Computed values

MACE-MPA-0 (machine-learned potential) gives V$_6$Mo$_3$ZnSn$_2$ intermetallic (space group Immm, orthorhombic) (on the lattice of V6Mo3Al2Zn) (remark: without LO-TO splitting) a highest zone-center phonon frequency of 294 cm-1.
r2SCAN+D4 gives CdBe$_2$S$_2$Se (space group Imm2, orthorhombic) (remark: doubtful) a hole mass (harmonic mean over directions) of 0.770 m_e.
HSE gives WCo intermetallic (space group Pmma, orthorhombic) a volume of 12.7 Å³/atom.
PET-OMat-S (machine-learned potential) predicts that MgZnTe$_2$ (magnesium zinc telluride) (space group R3m, rhombohedral) (+1.5% biaxial strain in the (0001) plane, other dimensions held) has an energy relative to the unstrained cell of 3.690 meV/atom and a mean in-plane stress, positive in tension of 1.196 GPa.
SevenNet-l3i5 (machine-learned potential) predicts that AlB$_3$P$_3$As (space group Pm, monoclinic) has a bulk modulus of 127 GPa.
r²SCAN predicts that HfSnO$_4$ (hafnium tin oxide) (space group Pmmm, orthorhombic) has a formation energy of -2.81 eV/atom.
DD-RSH-CAM predicts that KSnHI$_2$ (space group P2$_1$/m, monoclinic) has a theoretical band gap of 3.59 eV.
In experiments on unstrained MgTiO3 (R-3), the band gap is 3.7 eV (298 K). HSE predicts that geikielite (MgTiO$_3$) (-4.5% uniaxial strain along [0001]) has a theoretical band gap of 5.10 eV.
GGA-PBEsol gives BaLaAgS$_3$ (barium lanthanum silver sulfide) (space group Cmcm, orthorhombic) (+3% uniaxial strain along [001], other dimensions held) a lowest optical phonon at the zone centre (negative if imaginary) of 47.89 cm⁻¹.
HSE predicts that Sc$_2$Se$_3$ (scandium selenide) (space group Pnma, orthorhombic) has a lowest optical phonon at the zone centre (negative if imaginary) of 59.85 cm⁻¹.
BEEF-vdW gives D022 TaAl3 (space group I4/mmm) a density of states within about 0.2 eV of the Fermi level of 0.172 states/eV per atom and a mean Fermi velocity of 3.222 10⁵ m/s.
GGA-PBEsol gives CV2 (space group P-3m1) (+2% uniaxial strain along [0001]) (remark: without LO-TO splitting) a highest zone-center phonon frequency of 698 cm-1.
LDA gives Sc$_4$PSe$_3$ (space group Pm$\bar{3}$m, cubic) (+2% biaxial strain in the (111) plane) an energy relative to the unstrained cell of 7.254 meV/atom and a mean in-plane stress, positive in tension of 3.019 GPa.
rVV10 gives Ti$_2$WMoS$_2$Se$_6$ (space group Pmm2, orthorhombic) (+2% biaxial strain in the (010) plane, other dimensions held) (remark: without LO-TO splitting) a highest zone-center phonon frequency of 356 cm-1.
HSE predicts that TiV$_2$Sb (titanium vanadium antimonide) (space group P4$_2$/mmc, tetragonal) has a lowest optical phonon at the zone centre (negative if imaginary) of 74.80 cm⁻¹.
N12 gives TiPtCu intermetallic (space group P4/nmm, tetragonal) a formation energy of -0.53 eV/atom.
HSE06+D3(BJ) predicts that AuF$_2$ (gold fluoride) (space group Cmce, orthorhombic) (-1% uniaxial strain along [001]) (remark: without LO-TO splitting) has a highest zone-center phonon frequency of 511 cm-1.
LDA predicts that SiH3Cl (space group Pmn21) has a volume of 12.6 Å³/atom.
HSE12s gives ZnMoN$_2$ (zinc molybdenum nitride) (space group P6$_3$/mmc, hexagonal) a theoretical smallest direct gap of 2.395 eV.
r²SCAN predicts that La$_6$AsP$_2$Sb$_3$ (space group C2/m, monoclinic) has a formation energy of -1.66 eV/atom.
PET-OMat-S (machine-learned potential) gives CrAg$_3$Se$_4$ (chromium silver selenide) (space group P$\bar{4}$3m, cubic) a longitudinal speed of sound in a polycrystal of 2.422 km/s, a transverse speed of sound in a polycrystal of 1.151 km/s and an elastic Debye temperature of 123.3 K.
GGA-PBEsol gives MoRu3Al2 (space group P4/mmm) (on the lattice of MoRu3Si2) (remark: without LO-TO splitting) a highest zone-center phonon frequency of 367 cm-1.
r²SCAN gives chalcopyrite MgSiAs$_2$ a formation energy of -0.42 eV/atom.
LDA predicts that ZrNi2Ag3 (space group P6/mmm) (on the lattice of ZrNi2Zn3) has a net magnetic moment of 0.00 μB/atom.